Simulation summary

Within optB86b-vdW, Reuss's bound, as under hydrostatic pressure, CoBr2 (space group #164) is found to have a B_0 of 22 GPa. Experimentally, it has a bulk modulus of 24.9 GPa.